An O atom (bonded to 2 In and 1 Ga; 3.04 Å from the defect) at an O vacancy (charge 0; the missing O was bonded to 3 In and 1 Ga; nearest metals Ga at 1.5 Å, In at 2.0 Å, In at 2.4 Å, In at 2.5 Å and Ga at 3.5 Å) in amorphous In-Ga oxide (In:Ga = 1:1) was studied in r2SCAN (remark: such values missed their lab check; a learned potential made the glass), where its ¹⁷O QCC (C_Q) equals 4.71 MHz and its quadrupolar asymmetry parameter η_Q equals 0.04.

Within optB88-vdW//rev-vdW-DF2, the reaction Co(acac)3(g) + 1/3 Si3H8(g) → CoSi(s) + 9/2 C2H4(g) + 6 CO(g) + 17/6 H2(g) (acac: acetylacetonate) (remark: this method missed its lab check, putting depositions too far uphill) is found to have a reaction energy (electronic) of 9.68 eV, a thermodynamic driving force as ΔG of reaction at 200 °C, each gas at 1 bar of -0.18 eV, a thermodynamic driving force as ΔG of reaction at 300 °C, each gas at 1 bar of -1.99 eV and a thermodynamic driving force as ΔG of reaction at 400 °C, each gas at 1 bar of -3.78 eV.

Within r²SCAN+rVV10//rev-vdW-DF2, the reaction SiOC(CH3)(CHC(CH3)(O))* → acac* + Si* on Co/Si-terminated CoSi2(110) (acac: acetylacetonate) (remark: not checked against measurements) is found to have a surface reaction energy ΔE, each adsorbate in its own cell of -0.23 eV.

Within r²SCAN + T-matrix and Boltzmann transport, a Ta interstitial in wurtzite GaN (direction-averaged, defect charge +3, carrier-phonon scattering not included) (remark: this method missed its lab check on dopants that give free carriers; the defect's scattering is probably a little low; rough, as it's largely extrapolated to long waves) is found to have a κ_L at 300 K with 1 × 10²¹ defects/cm³ of 13.2 W/mK.

Within ωB97M-V/SMD//B3LYP-D4, the bond-cleaving attack of HF, accompanied by HCl, on the Si–N bond of the Si3N4 cluster model Si(NHSiH3)2(NH2)-NH2 in water (3 more waters included explicitly, 1 mol dm⁻³ etchant with its components already associated, proceeds associatively) (remark: this method missed its lab check) is found to have an E_elec(RC) rel. to isolated reactants of -107.0 kJ/mol, an electronic energy change from the separated reactants to the first transition state (forming the Si-F bond) of -99.5 kJ/mol, a ΔE_el(separated reactants → intermediate adduct) of -198.3 kJ/mol, a TS2 electronic energy (Si-N bond breaks, vs. free reactants) of -138.4 kJ/mol and an electronic energy of the exit-channel complex relative to the separated-reactant asymptote of -243.0 kJ/mol.

Within LAK on r²SCAN geometries, an O atom (bonded to 4 Zn; 3.22 Å from the defect) at an O vacancy holding one H (charge -1; as H on metal; the missing O was bonded to 2 Ga and 2 Zn; nearest metals Ga at 1.1 Å, Ga at 1.7 Å, Zn at 2.3 Å, Zn at 2.4 Å and Zn at 3.5 Å) in amorphous oxide of Ga and Zn in the atomic ratio 1:1 (remark: such values missed their lab check; a learned potential made the glass; metals trap two of the electrons) is found to have a ¹⁷O QCC (C_Q) of -1.38 MHz.

Nb-substituted beta-Ga2O3 (C2/m, Ga-site fraction 1.67%, dopant concentration 6.3×10²⁰ cm⁻³) (periodic neutral impurity centers of C_1h symmetry, 6 O in the first coordination shell, pristine r2SCAN lattice vectors, non-SOC calculation) was studied in r2SCAN (remark: the same calculation in HSE06 missed its lab check; dopant states pin the Fermi level, so the carrier count is an estimate), where its computed E_g(doped) − E_g(undoped), taken between host-like band edges equals 0.056 eV.

the reaction Ru(chd)(CO)3* → Ru(cyclo[CH2CHCHCHCHCH])(CO)3* + H* on Al-terminated RuAl(100) precovered with 16.1 H per nm² (1.61 nm² cell, chd: 1,3-cyclohexadiene) was studied in harmonic transition-state theory on r²SCAN+rVV10//rev-vdW-DF2 (remark: the same calculation in rev-vdW-DF2 missed its lab check on clean surfaces' barriers; may be too fast, as any rise to the separated fragments isn't counted), where its base-10 logarithm of the forward reaction rate constant in s⁻¹ at 200 °C equals 3.0, its base-10 logarithm of the forward reaction rate constant in s⁻¹ at 300 °C equals 4.8 and its base-10 logarithm of the forward reaction rate constant in s⁻¹ at 400 °C equals 6.0.

Within PBEsol ΔSCF on r²SCAN+rVV10 geometries, a C atom (bonded to 3 C and Y; one of 3 alike) of intact adsorbed Y(EtCp)3 on α-cristobalite SiO2(101) with 4.9 single silanols per nm² (coverage 0.61 per nm²) (remark: its lab check passed, but had no case like this) is found to have a binding energy E_b of the carbon 1s level with respect to the vacuum level of the surface without adsorbates (calibrated to one measured line) of 289.15 eV.

Within r²SCAN on HSE06 geometries, a vacancy on the B sublattice next to an O atom occupying a N lattice site in c-BN (charge 0, spin 1, about C3v symmetry, nucleus: N with 3 B at 1.51 to 1.52 Å, with the most spin, mean of 3 alike) is found to have a ¹⁴N nuclear quadrupole coupling constant of 1.45 MHz and an integrated spin magnetization in the atom's Voronoi volume of 0.522 electrons.

Within ωB97M-V//ωB97X-D3(BJ), the gas-phase dissociative ionization e⁻ + AsMe2(OiPr) → AsMe2⁺ + OiPr + 2 e⁻ (remark: not checked against measurements) is found to have a thermodynamic threshold energy at 0 K of 10.87 eV.

An Ir atom occupying a Mo lattice site in MoP in P-6m2 (Δμ_i ≤ 0 and vacancy E_f ≥ 0 as the only bounds on the rich limits, no limits from other compounds) was studied in r2SCAN (remark: not checked against measurements), where its defect formation energy of dissolved Ir, Mo-rich chemical potentials, bulk Ir reference equals 1.68 eV and its defect formation energy of dissolved Ir, P-rich chemical potentials, bulk Ir reference equals 0.26 eV.

An O atom (bonded to 1 In and 2 Zn; 3.85 Å from the defect) at an O vacancy (charge 0; the missing O was bonded to 3 In and 1 Zn; nearest metals Zn at 1.5 Å, In at 2.1 Å, In at 2.1 Å, In at 2.6 Å and In at 3.5 Å) in amorphous In-Ga-Zn oxide (In:Ga:Zn = 2:1:1) was studied in r2SCAN (remark: such values missed their lab check; a learned potential made the glass; it may ionize in a larger cell), where its ¹⁷O QCC (C_Q) equals 3.10 MHz and its quadrupolar asymmetry parameter η_Q equals 0.64.

Within TASK on r²SCAN geometries, InP (space group F-43m) doped with 3.1×10²⁰ cm⁻³ Sb occupying 1.56% of the P sublattice (non-SOC calculation, ordered array of charge-neutral dopants, undoped r2SCAN+rVV10 cell parameters) (remark: not checked against measurements) is found to have a conduction-band velocity normalised to the undoped value, after correction for supercell folding, at the energy to which one electron per dopant would fill the band of 1, a Bloch spectral weight of the unfolded CB where E_F would lie if each dopant donated one electron of 98 %, a Sb character of the conduction band at the Fermi level corresponding to one electron per dopant of 0.4 % and a projected weight of the undoped conduction band on the atom to be replaced, at the level one electron per dopant would reach of 0.7 %.

A C atom (bonded to 3 H and In; C-In 2.14 Å) of intact adsorbed InMe3 on AlN(0001) with 0.75 F per top-layer Al atom (surface coverage 1.00 nm⁻²) was studied in HSE06 ΔSCF on r²SCAN+rVV10 geometries (remark: its lab check passed, but had no case like this; the slab has an unscreened polarization field; partly dissociated, with a bond stretched by over 18%; the slab's own field lowers the top's lines by roughly 0.55 eV against the substrate's; at best metastable, as a reacted form is lower; a bond of the surface opens), where its binding energy E_b of the carbon 1s level with respect to the vacuum level of the surface without adsorbates (calibrated to one measured line) equals 290.90 eV.

Al on Ge's site next to S on Ge's site in diamond-cubic Ge in Fd-3m (net spin 1 μB at charge 0 and 0 μB at charge -1) was studied in HISS (remark: it has rearranged away from the named sites; such values missed their lab check), where its vertical excitation energy from the defect level to the CBM, initial charge state -1 equals 0.84 eV and its vertical PL energy, valence band hole captured by the defect at q = -1 equals 0.22 eV.

Within rev-vdW-DF2, the reaction Al(N(CH3)2)2(Cp)* → Al(N(CH3)2)2* + (Cp)* on Al/Cu-terminated η2-CuAl(001) (axes b < c < a) (remark: this method missed its lab check; an adsorbate's ring lies on the surface, and has nearly left its metal; the barrier may be too low, as DFT didn't follow the whole path) is found to have an activation barrier relative to the adsorbed reactant of 0.81 eV.

a freestanding (010)-oriented HfO2 thin film 6 cation layers thick, cut from the ferroelectric orthorhombic Pca2_1 phase (polar along c, each face carrying 2 HF per 26 Å² surface cell) was studied in one-shot HSE06 on r²SCAN+rVV10 orbitals and geometries (remark: not checked against measurements; the bare film is only metastable; sensitive to the arrangement of H), where its ionization energy shift with respect to the bare film (referenced to the bulk band edge, average of both faces) equals 0.13 eV.

Within r2SCAN, a Se atom occupying an O lattice site in bixbyite In2O3 (net magnetization 0 μB (q = +4), 1 μB (q = +3)) (remark: it has rearranged away from the named sites; one charge is never the lowest (negative U); the host also self-traps holes; from an extrapolated curve; such barriers missed their lab check, and real ones can be far lower) is found to have a ΔE_b for h⁺ capture (Marcus), initial charge state +3 of 0.04 eV.

Within HSE06, a Co atom occupying a Hf lattice site in ordered Hf0.5Zr0.5O2 in Pc (polar orthorhombic phase, Hf and Zr in alternate (001) planes, charge 0, spin 5/2, about C1 symmetry, nucleus: O with 1 Co at 2.09 Å, 1 Hf at 2.10 Å and 2 Zr at 2.12 to 2.23 Å, 2.09 Å from the atom with the most spin) (remark: a lower, rearranged state exists) is found to have a net p-electron spin within the atom's projector augmented-wave sphere of 0.090 electrons.

Within HSE06, F on O's site next to interstitial H in cubic Y2O3 in Ia-3 (charge -1, spin 1/2, about C1 symmetry, nucleus: Y with 6 O at 2.24 to 2.38 Å, 3.66 Å from the atom with the most spin) is found to have an integrated spin magnetization in the atom's Voronoi volume of 0.141 electrons, a s contribution to the site's PAW-sphere spin magnetisation of 0.006 electrons, a net p-electron spin within the atom's projector augmented-wave sphere of 0.022 electrons, a N_d↑ − N_d↓ in the atom's PAW sphere of 0.066 electrons and a f-orbital spin population in the atom's PAW sphere of 0.005 electrons.

Within HSE06 (partly with r²SCAN force constants) + T-matrix, interstitial Cu in C in Fd-3m (charge +1) (remark: not checked against measurements; from a small supercell, whose images affect the defect strongly) is found to have a minimum resonant phonon-scattering frequency, sharp or broad, from the phase shifts δ(ω) of 3.1 THz.

An O atom (bonded to H and Si, and to Ir of the surface) of intact adsorbed SiMe3(OH) on clean Ir(111) surface (surface coverage 0.98 nm⁻²) was studied in PBEsol ΔSCF on r²SCAN+rVV10 geometries (remark: its lab check passed, but had no case like this), where its O 1s core-level binding energy relative to E_F (calibrated against one experimental peak) equals 532.15 eV.

SiBrI3 adsorbed on Si-terminated ZrSi2(021) (axes c < a < b) was studied in rev-vdW-DF2 (remark: this method missed its lab check; an adsorbed state has a lower form, perhaps behind a barrier; some starts fell apart, so it may be short-lived), where its adsorbate binding energy (negative = attractive) equals -0.97 eV and its formation energy referenced to gas-phase HBr, SiH4, HI and H2 equals -3.71 eV.

Within LAK ΔSCF on r²SCAN geometries, an O atom (neighbours Zn at 1.95 Å (which has 4 O), Zn at 1.99 Å (4 O), In at 2.11 Å (5 O), Zn at 2.21 Å (5 O); 3.24 Å from the defect) at an O vacancy holding one H (charge -1; as H on metal; the missing O was bonded to 1 In and 2 Zn; nearest metals Zn at 1.8 Å, In at 2.4 Å, Zn at 2.4 Å, In at 3.4 Å and Zn at 3.7 Å) in amorphous oxide of In and Zn in the atomic ratio 1:1 (remark: not checked against measurements; a learned potential made the glass; it may ionize in a larger cell; metals trap two of the electrons, and in HSE06 such forms are almost never as stable as charge +1; without the cell's charged background, about 0.2 eV higher per unit of positive charge) is found to have an E_B(O 1s) − ⟨E_B(O 1s, defect-free film)⟩ of -0.37 eV.

A H interstitial next to a N atom occupying a Se lattice site in zinc-blende ZnSe (most stable configuration of each charge state) was studied in r2SCAN (remark: not checked against measurements), where its P_min (q = 0), lowest principal value of the elastic dipole tensor P_ij (P > 0 for expansion) equals -6.6 eV, its middle principal value of the elastic dipole tensor P_ij at q = 0 (positive = expands the crystal) equals -6.6 eV and its elastic dipole tensor, max. principal value (q = 0, > 0 for expansion) equals -0.9 eV.

the aqueous cleavage of the Y-O bond of Y(OH)2(H2O)-OY(OH)2(H2O) (a cluster model of Y2O3) by HF2⁻ (3 further explicit waters, etchant at 1 mol/L, a path on which the metal first binds the new group) was studied in ωB97M-V/C-PCM//B3LYP-D4 (remark: this method missed its lab check; includes the metal's uptake of water; the metal may hold too few waters; forms with a further bridge, which can be much lower, were left out), where its relative Gibbs energy of the pre-reactive complex (25 °C, separated reactants as zero) equals -127.6 kJ/mol, its Gibbs free energy of the first transition state (Y-F bond formation) relative to the separated reactants at 25 °C equals -121.2 kJ/mol, its relative Gibbs energy of intermediate 1 (bond intact, new group other than H2O on the metal center, 25 °C, separated reactants = 0) equals -185.4 kJ/mol, its ΔG‡(TS2) with respect to the separated reactants for Y–F bond formation at 25 °C equals -161.0 kJ/mol, its relative Gibbs energy ΔG of INT2 (bond uncleaved, incoming non-water group bound to the metal, 25 °C, separated reactants as zero) equals -218.3 kJ/mol and its Gibbs energy ΔG of the Y–O bond-breaking transition state TS3 at 25 °C referenced to infinitely separated reactants equals -158.9 kJ/mol.

Within HSE06, interstitial H near the Al2SiO5/GaN(0001) interface (depth 2.8 Å in amorphous Al2SiO5 from interface 2 (N-polar (000-1) GaN/a-Al2SiO5), q = +1: bonded to 1 O, q = -1: bonded to 1 Al) (remark: one site in one model; a metastable level; its depth differs with its charge; this method missed its lab check; includes rebonding) is found to have a ΔQ = (Σ m_i ΔR_i²)^½ between charge states 0 and -1 of 7.3 amu^½ Å.

Within r2SCAN, an In atom (bonded to 6 O; 2.52 Å from the defect) at interstitial H (charge -1; as a hydroxyl; nearest metals Zn at 2.3 Å, Ga at 2.3 Å, In at 2.5 Å, Ga at 2.8 Å and Ga at 3.0 Å) in amorphous oxide with a metal composition of In:Ga:Zn = 1:4:1 (remark: not checked against measurements; a learned potential made the glass; metals trap two of the electrons, and in HSE06 such forms are almost never as stable as charge +1; without the cell's charged background, about 0.2 eV higher per unit of positive charge; with the core hole its sign may differ) is found to have an In 1s binding energy shift without final-state effects, relative to the In average in the defect-free film of 0.25 eV and an initial-state In 1s core-level shift (CLS) from the same atom's binding energy in the pristine structure of -0.25 eV.

Within ωB97M-V/C-PCM//B3LYP-D4, the Si-H bond of SiF3-H broken by aqueous HF2⁻ in the presence of NH4⁺ (3 more waters included explicitly, 1 mol dm⁻³ etchant with its components already associated, proceeds associatively) (remark: this method missed its lab check) is found to have a relative Gibbs energy of the pre-reactive complex (25 °C, separated reactants as zero) of 31.7 kJ/mol, a ΔG of the first intermediate (adduct) vs. separated reactants at 25 °C of 15.1 kJ/mol, a ΔG‡(TS2) with respect to the separated reactants for Si–F bond formation at 25 °C of 24.1 kJ/mol, a ΔG of the second intermediate vs. separated reactants (adduct, 25 °C) of 6.8 kJ/mol, a G_rel of the 3rd intermediate (adduct, T = 25 °C, zero at isolated reactants) of -16.4 kJ/mol and a ΔG(TS4) relative to reactants at infinite separation, Si-F forms, H transfer, 25 °C of 9.3 kJ/mol.

Within HSE06, substitutional Cl on the O site in amorphous In-Zn-O (In:Zn = 1:5) (O site with O–In bonds of 2.04, 2.08 and 2.13 Å before defect formation, ε_F at the CBM, μ = ½E(Cl2) and ½E(O2)) (remark: a learned potential made the glass; not checked against measurements; one site in one model) is found to have an energy required to form the defect in charge state +1 of 1.01 eV.

A H interstitial next to a Hf atom occupying an Al lattice site in theta-Al2O3 (charge +1, spin 1/2, on the Al site with 6 O at a mean 1.93 Å, about Cs symmetry, nucleus: O with 3 Al at 1.77 to 1.88 Å, 2.88 Å from the atom with the most spin) was studied in PBEsol on HSE06 geometries (remark: this charge is never the stable one), where its ¹⁷O isotropic hyperfine coupling constant equals -55.5 MHz, its uniaxial hyperfine constant b of the oxygen-17 nucleus (A∥ = a + 2b) equals -5.87 MHz, its ¹⁷O quadrupole coupling constant equals 3.17 MHz and its integrated spin magnetization in the atom's Voronoi volume equals 0.049 electrons.